Simulation summary

With r2SCAN, we obtain for Ca$_{2}$Ge$_{3}$O$_{8}$ (C2/m) (at 300 kelvin) a force from third-order IFCs as % of that from second-order IFCs at classical thermal displacements of 13, a percent 4-phonon contribution to τ⁻¹ of heat-carrying phonons of 6 and a Wigner coherence term as a percentage of total κ$_{L}$ of 6. Calculations on AuCdSb (F$\bar{4}$3m) with HSE06 with spin–orbit coupling yield an undoped Seebeck coefficient at 300 K in the density-of-states scattering model of 4 uV/K, an undoped Seebeck coefficient at 600 K in the density-of-states scattering model of 6 uV/K and an undoped Seebeck coefficient at 900 K in the density-of-states scattering model of 5 uV/K. With r2SCAN, we obtain for SrCa2CuF8 (P-1) an enthalpy of formation of -3.59 eV per atom. With r2SCAN+rVV10, we obtain for K$_{2}$LiInAs$_{2}$ (Cmce) (at 300 kelvin) a lattice thermal conductivity along the a axis of 2.4 W/mK, a lattice thermal conductivity κ$_{l}$ in the b direction of 1.1 W/mK and a lattice thermal conductivity along the c axis of 2.4 W/mK. Calculations on Ca$_{2}$Si (Fm$\bar{3}$m) with r2SCAN yield a specific heat capacity at constant volume c$_{V}$ (T = 298 K) of 0.648 J g⁻¹ K⁻¹. With r2SCAN, we obtain for ScIn(PO$_{4}$)$_{2}$ (I$\bar{4}$m2) (remark: signs depend on the cell's orientation) a clamped-ion electro-optic coefficient r$_{51}$ of -0.47 pm/V and a clamped-ion electro-optic coefficient r$_{13}$ of -0.53 pm/V. Calculations on BaCuAsS$_{4}$ (I$\bar{4}$) with r2SCAN+rVV10 and r2SCAN yield a strongest infrared line wavenumber of 287 cm⁻¹, an intensity of the strongest infrared line of 754 km/mol, a total intensity of the IR-active modes of 1491 km/mol and a maximum polar LO phonon wavenumber of 389 cm⁻¹. With r2SCAN+U, we obtain for MnTe$_{2}$O$_{5}$ (Pbcn) (at 300 kelvin) a frequency at 50% cumulative lattice thermal conductivity of 37 cm⁻¹ and a frequency at 90% cumulative lattice thermal conductivity of 159 cm⁻¹. With r2SCAN, we obtain for SrMg$_{2}$Al$_{2}$N$_{4}$ (Cm) a distance to the convex hull of 14 meV per atom, a cohesive energy E$_{c}$ of 4.76 eV per atom and a density ρ of 3.69 g/cm3. Calculations on Ca2Mg(BO3)2 (C2/m) with r2SCAN yield a nearest-neighbour bond length d(B–O) of 1.36 Å, a nearest-neighbour bond length d(Mg–O) of 2.06 Å and a nearest-neighbour bond length d(Ca–O) of 2.44 Å. Calculations on rhombohedral B4C (R-3m) with r2SCAN yield a strongest infrared line wavenumber of 1726 cm⁻¹, an intensity of the strongest infrared line of 1262 km/mol, a total intensity of the IR-active modes of 2340 km/mol and a maximum polar LO phonon wavenumber of 1783 cm⁻¹. Calculations on ZnGeP$_{2}$ (P$\bar{4}$m2) with r2SCAN yield a maximum longitudinal piezoelectric coefficient e$_{33}$* of 0.11 C/m², a maximum longitudinal piezoelectric strain coefficient of 0.8 pC/N, a highest piezoelectric d constant for shear deformation of 2.1 pC/N, a magnitude of the hydrostatic piezoelectric strain constant of 0.0 pC/N, a longitudinal g$_{max}$ of 7.2 mV m/N and a largest squared electromechanical coupling coefficient for thickness vibration of 0.1 %. With r2SCAN, we obtain for SrGa$_{2}$S$_{4}$ (Cccm) (at 600 kelvin) a v$_{median}$ of heat carriers along the axis of largest κ of 2.4 km s⁻¹ and a median relaxation time of heat-carrying phonons along the highest-κ direction of 3.4 ps. With r2SCAN+rVV10, we obtain for AuSe$_{2}$O$_{5}$ (C2/c) an average phonon frequency of the Au atoms of 102 cm⁻¹, an average phonon frequency of the Se atoms of 248 cm⁻¹ and an average phonon frequency of the O atoms of 415 cm⁻¹. With r2SCAN+U, we obtain for K2V3O8 (P4bm) a distance to the convex hull of 0.0 meV per atom and a density ρ of 2.87 g/cm3. With r2SCAN, we obtain for Hg2Zn2OF6 (Fd-3m) a high-frequency dielectric constant of 3.43, an ionic permittivity of 7.07, a RI of 1.85, a refractive index anisotropy (Δn) of 0.000, a normal-incidence reflectivity from ε$_{∞}$ of 0.089 and an electronic dipole polarizability of 15.1 Å³ per formula unit. Calculations on electrons in YHfSbO6 (P-31c) with HSE06 with spin–orbit coupling yield a peak relaxation-time-normalized power factor at 300 K with S at least 100 μV K⁻¹ in absolute value of 3.2 ×10¹⁰ W/(m K² s). With r2SCAN, we obtain for LaZn$_{3}$P$_{3}$ (P6$_{3}$/m) an average LO phonon energy of 28 meV. Calculations on chalcopyrite CdGeP$_{2}$ with r2SCAN (remark: signs depend on the cell's orientation) yield a piezo coefficient d14 of 2.4 pC/N and a piezo coefficient d36 of -1.2 pC/N. With r2SCAN+rVV10, we obtain for Rb2SnSbH (P21/m) an average phonon frequency of the Rb atoms of 68 cm⁻¹, an average phonon frequency of the Sn atoms of 97 cm⁻¹, an average phonon frequency of the Sb atoms of 90 cm⁻¹ and an average phonon frequency of the H atoms of 853 cm⁻¹. With r2SCAN, we obtain for Sr$_{3}$Mg$_{2}$Cu$_{2}$P$_{4}$ (P$\bar{3}$m1) a maximum polar LO phonon wavenumber of 370 cm⁻¹. Calculations on MgMnTi$_{2}$O$_{6}$ (R3) with r2SCAN+U yield a distance to the convex hull of 3 meV per atom and a density ρ of 4.26 g/cm3. With r2SCAN with spin–orbit coupling, we obtain for electrons in the conduction band of SrSbF$_{5}$ (Pbcm) a maximum power factor per unit relaxation time (PF/τ) at 300 K of 8.9 ×10¹⁰ W/(m K² s), a maximum power factor per unit relaxation time (PF/τ) at 600 K of 23 ×10¹⁰ W/(m K² s) and a maximum power factor per unit relaxation time (PF/τ) at 900 K of 32 ×10¹⁰ W/(m K² s). With r2SCAN with spin–orbit coupling, we obtain for electron carriers in As1 Ca4 N1 Se1 (I4mm) a Seebeck coefficient α for a doping density of 1e+18/cm³ at 900 K of -543 uV/K, a Seebeck coefficient α for a doping density of 1e+19/cm³ at 900 K of -347 uV/K and a Seebeck coefficient α for a doping density of 1e+20/cm³ at 900 K of -166 uV/K.